Compound & Symmetry & Case & Theory & Remark & Result \\
\hline
Ag$_{5}$Sr$_{2}$Zn$_{5}$ & P6mm & biaxial ε$_{∥}$ = +1.5%, (0001) plane & PET-OMat-S (machine-learned potential) & - & strain energy 2.374 meV atom⁻¹; mean in-plane normal stress in the tension-positive convention 1.181 GPa \\
CsHg$_{4}$K$_{3}$Sb$_{4}$ & P2/m & uniaxial strain ε = +1.5% along [100] & PET-OMat-S (machine-learned potential) & - & strain energy 1.264 meV atom⁻¹; σ (uniaxial, tension positive) 0.714 GPa \\
MoO$_{12}$W$_{3}$ & Pmm2 & biaxial ε$_{∥}$ = -0.8%, (001) plane & MACE-MPA-0 (machine-learned potential) & - & strain energy 2.431 meV atom⁻¹; mean in-plane normal stress in the tension-positive convention -3.345 GPa \\
BaGa$_{4}$SrTe$_{8}$ & C2 & +1.5% [001] uniaxial strain, lateral dimensions fixed & PET-OMat-S (machine-learned potential) & - & strain energy 0.877 meV atom⁻¹; σ (uniaxial, tension positive) 0.515 GPa \\
Li$_{2}$N$_{2}$Sn & P-3m1 & +3.38% [0001]/[1-100] shear strain & MACE-MPA-0 (machine-learned potential) & - & strain energy 2.691 meV atom⁻¹; shear stress component 2.458 GPa \\
KBiTe2 & R-3m & +0.8% biaxial strain in the (0001) plane & DFT-r2SCAN & - & strain energy 0.786 meV atom⁻¹; mean in-plane normal stress in the tension-positive convention 0.417 GPa \\
Ge$_{3}$O$_{8}$Si & P2 & biaxial ε$_{∥}$ = -0.75%, (100) plane & rigid-ion Morse (force field) & - & strain energy 1.814 meV atom⁻¹; mean in-plane normal stress in the tension-positive convention -4.318 GPa \\
S$_{4}$Se$_{3}$Zn$_{7}$ & R3m & under biaxial strain of +1.5% in the (0001) plane, other dimensions fixed & Stillinger-Weber (force field) & - & strain energy 5.375 meV atom⁻¹; mean in-plane normal stress in the tension-positive convention 2.646 GPa \\
Fe$_{3}$Ni$_{5}$Pt$_{4}$ & Amm2 & under biaxial strain of +4.5% in the (010) plane, other dimensions fixed & EAM (force field) & - & strain energy 56.14 meV atom⁻¹; mean in-plane normal stress in the tension-positive convention 15.07 GPa \\
Zn3HgSe4 & Pm & -1.5% biaxial strain in the (010) plane, other dimensions held & Stillinger-Weber (force field) & - & strain energy 5.031 meV atom⁻¹; mean in-plane normal stress in the tension-positive convention -2.308 GPa \\
anatase TiO2 & I41/amd & +2% biaxial strain in the (001) plane, other dimensions held & DFT-PBEsol & - & strain energy 12.80 meV atom⁻¹; mean in-plane normal stress in the tension-positive convention 9.032 GPa \\
rock-salt PSn & - & uniaxial strain ε = -1.5% along [001] & MACE-MPA-0 (machine-learned potential) & - & strain energy 2.816 meV atom⁻¹; σ (uniaxial, tension positive) -2.888 GPa \\
Si$_{4}$Ti$_{3}$Zr & P2$_{1}$/m & uniaxial strain ε = +1.5% along [010] & PET-MAD-S 1.6 (machine-learned potential) & - & strain energy 2.151 meV atom⁻¹; σ (uniaxial, tension positive) 2.830 GPa \\
BiCu$_{3}$S$_{3}$ & R-3 & under biaxial strain of +1.6% in the (0001) plane, other dimensions fixed & PET-OMAD-S+D3(BJ) (machine-learned potential) & - & strain energy 4.592 meV atom⁻¹; mean in-plane normal stress in the tension-positive convention 2.606 GPa \\
MgZnO2 & P3m1 & +3% biaxial strain in the (0001) plane & DFT-PBE & - & strain energy 12.36 meV atom⁻¹; mean in-plane normal stress in the tension-positive convention 5.046 GPa \\
Al$_{3}$NiRu$_{2}$ & Cmmm & biaxial ε$_{∥}$ = +0.75%, (001) plane & SevenNet-l3i5 (machine-learned potential) & - & strain energy 1.280 meV atom⁻¹; mean in-plane normal stress in the tension-positive convention 2.040 GPa \\
Al$_{2}$GaInO$_{6}$ & R3 & +3% [11-20] uniaxial strain, lateral dimensions fixed & SevenNet-0+D3(BJ) (machine-learned potential) & - & strain energy 9.552 meV atom⁻¹; σ (uniaxial, tension positive) 10.14 GPa \\
F$_{4}$MnNa & P2$_{1}$/c & biaxial ε$_{∥}$ = +3%, (001) plane & PET-OMat-S (machine-learned potential) & - & strain energy 5.431 meV atom⁻¹; mean in-plane normal stress in the tension-positive convention 2.022 GPa \\
orthorhombic BaO$_{3}$Ti & - & uniaxial strain ε = +4.5% along [100] & rigid-ion Morse (force field) & doubtful & strain energy 9.448 meV atom⁻¹; σ (uniaxial, tension positive) 5.050 GPa \\
PdPt$_{3}$Si$_{4}$ & Pm & under biaxial strain of +2.25% in the (010) plane, other dimensions fixed & DFT (LDA) & doubtful & strain energy 18.45 meV atom⁻¹ \\
MoO$_{6}$W & Imma & under biaxial strain of +1% in the (100) plane, other dimensions fixed & DFT (LDA) & - & strain energy 4.199 meV atom⁻¹; mean in-plane normal stress in the tension-positive convention 4.761 GPa \\
CoNiSi$_{4}$ & P4/mmm & biaxial ε$_{∥}$ = -3%, (001) plane & GFN1-xTB (tight binding) & - & strain energy 7.537 meV atom⁻¹; mean in-plane normal stress in the tension-positive convention -1.468 GPa \\
C$_{5}$Ti$_{8}$ & R-3m & biaxial ε$_{∥}$ = +0.5%, (0001) plane & PET-OMAD-S (machine-learned potential) & - & strain energy 0.655 meV atom⁻¹; mean in-plane normal stress in the tension-positive convention 1.670 GPa \\
CSi$_{7}$ & Cm & biaxial ε$_{∥}$ = -0.75%, (001) plane & Tersoff (force field) & - & strain energy 1.096 meV atom⁻¹; mean in-plane normal stress in the tension-positive convention -1.375 GPa \\
MoNbTe$_{4}$ & - & free-standing 2D crystal, isotropic in-plane strain of +1% & CHGNet 0.3.0 (machine-learned potential) & - & strain energy 1.773 meV atom⁻¹; mean in-plane 2D stress (positive = tensile) 0.730 N/m \\
Si3GeSn2 & Imm2 & +0.8% uniaxial strain along [001] & GFN1-xTB (tight binding) & - & strain energy 0.410 meV atom⁻¹; σ (uniaxial, tension positive) 0.404 GPa \\
Al$_{2}$As$_{4}$Ga$_{3}$Sb & R3m & biaxial ε$_{∥}$ = +2.4%, (0001) plane & DFT (LDA) & - & strain energy 12.52 meV atom⁻¹; mean in-plane normal stress in the tension-positive convention 3.427 GPa \\
TiOCl & Pmmn & +3% biaxial strain in the (001) plane, other dimensions held & DFT (LDA) & doubtful & strain energy 18.00 meV atom⁻¹ \\
Ba$_{4}$O$_{10}$Ti$_{3}$ & Cmce & uniaxial strain ε = -0.75% along [010] & SevenNet-l3i5 (machine-learned potential) & - & strain energy 0.427 meV atom⁻¹; σ (uniaxial, tension positive) -1.261 GPa \\
Cu2ScAlO4 & C2/m & +0.5% uniaxial strain along [010] & PET-OMat-S+D3(BJ) (machine-learned potential) & - & strain energy 0.174 meV atom⁻¹; σ (uniaxial, tension positive) 0.978 GPa \\
HfO$_{8}$TiZr$_{2}$ & Pm & biaxial ε$_{∥}$ = -2.25%, (100) plane & PET-OMat-S+D3(BJ) (machine-learned potential) & - & strain energy 13.28 meV atom⁻¹; mean in-plane normal stress in the tension-positive convention -8.708 GPa \\
CuO & P4$_{2}$/mmc & uniaxial strain ε = +1.2% along [001] & CHGNet 0.3.0 (machine-learned potential) & - & strain energy 0.752 meV atom⁻¹; σ (uniaxial, tension positive) 2.094 GPa \\